DFT results

Sr₂La₂CuMnO₈ (Pmmm) by r2SCAN+U → net magnetic moment 0.0 μB per atom